| formula | symmetry | system | method | remark | surface energy [J/m²] |
|---|---|---|---|---|---|
| MoTaO4(100) slab | Cmmm, #65 | film thickness 10.4 Å | HSE06 | doubtful: it includes the strain energy of another functional's geometry | 0.78 |
| NiPdGeSi(100) slab | Pmn2_1, #31 | film thickness 6.7 Å | PET-OMat-S (machine-learned potential) | - | 1.19 |